Calculated properties

compound  symmetry  case  functional  remark  surface energy γ [J/m^2]
In5N2P3  Cm  (010)-oriented surface, d_slab = 7.8 Å  SevenNet-l3i5 (machine-learned potential)  -  0.6
Zn5Au  P-62m  (10-10)-oriented surface, d_slab = 4.1 Å  vdW-DF2  doubtful: it includes the strain energy of another functional's geometry  0.4
Sc2HfGa  P4/mmm  (110) surface, 4.5 Å film  r2SCAN+SOC  -  1.3
ZnCu2SiS3Te  Cm  (010)-oriented surface, d_slab = 3.8 Å  r2SCAN meta-GGA  -  0.5